DFT results

Formula	Symmetry	System	Method	Result
tetragonal Pt3RuSc4	I4/mmm, No. 139	-	r²SCAN	PDOS(EF) of scandium 3d orbitals per eV per atom of Sc 0.35; PDOS(EF) of ruthenium 4d orbitals per eV per atom of Ru 0.32; PDOS(EF) of platinum 5d orbitals per eV per atom of Pt 0.21
Ba2Cu3P4	Ibam	-	r²SCAN	abs. cross section per particle volume (small sphere in water, 400–700 nm) 10 μm²/μm³; abs. cross section per particle volume (small sphere in water, 700–1350 nm) 4.8 μm²/μm³
tetragonal BiAuAg6	P4/mmm, No. 123	-	r²SCAN	worst-axis ρ0λ 13.4 ×10⁻¹⁶ Ω m²
orthorhombic BiLa3O4Se3	Amm2, No. 38	-	r²SCAN	principal component of the electric field gradient at the bismuth site -9.51 ×10²¹ V/m²; EFG asymmetry (Bi) 0.72; magnitude of e²qQ/h at the Bi site 97.1 MHz; highest zero-field quadrupole resonance frequency of the Bi nuclei 15.5 MHz
tetragonal PdNi4La2Sb3	P-4m2, No. 115	Sb-121 Moessbauer spectrometry	r²SCAN	average Mössbauer isomer shift (IS) referenced to InSb 2.06 mm/s
tetragonal Ca4GeAs	P4/mmm, No. 123	-	r²SCAN	PDOS(EF) of calcium 3d orbitals per eV per atom of Ca 0.53; PDOS(EF) of germanium 4s orbitals per eV per atom of Ge 0.010; PDOS(EF) of germanium 4p orbitals per eV per atom of Ge 0.072; PDOS(EF) of arsenic 4s orbitals per eV per atom of As 0.006; PDOS(EF) of arsenic 4p orbitals per eV per atom of As 0.029
Mn3Fe2Ge3O12	Ia-3d	-	HSE	maximum magnitude of the atomic-sphere moment μ(Mn) 4.42 μB; maximum magnitude of the atomic-sphere moment μ(Fe) 4.08 μB
MnNb4C2S4	P2/m	-	r²SCAN	DOS at the Fermi level 0.29 per eV per atom